DFT results

We ran DFT-r2SCAN on the (100) surface plane of tetragonal ZrGa3 [I4/mmm, tetragonal] (5.9 Å film) and found that its electronic density of states near the Fermi level (within about 0.2 eV) is 0.592 states/eV per atom.

We ran DFT-PBE on a (11-20) film of YAlO3 (about 8 Å thick (on the ordered crystal's own axes), with S for the outermost O) and found that its electron affinity (EA) is 4.25 eV.

When the (100) surface of CeRu2Si2 [I4/mmm] (8.3 Å film) is calculated with DFT-PBEsol, the average nearest-neighbour interatomic distance is 2.499 angstrom, the geometric slab thickness excluding atomic radii is 6.300 angstrom and the minimum atomic pair distance r_min is 2.336 angstrom.

When the (11-20) surface of Al2PAs [P3m1] (7.9 Å film) is calculated with DFT-PBE, the calculated E_g (direct) is 1.827 eV.

When a sheet of GaS [R-3m] (2 layers) is calculated with PBE+D3(BJ), the cleaving energy is 0.29 J m-2.

We ran rSCAN on the (0001) surface of CrSi2 [P6422] (10.5 Å film) (remark: doubtful: it includes the strain energy of another functional's geometry) and found that its surface formation energy is 1.95 J m-2.

When a sheet of HfSe2 is calculated with optB88-vdW, the ionization potential (IP) is 5.89 eV.

We ran DFT-PBE on Ga_{Ge} in tetragonal ZrGeO4 [I41/a, tetragonal] (1 in 4) and found that its calculated largest energy gap near the Fermi level is 3.950 eV and its calculated electronic gap between occupied and empty levels is 0.000 eV.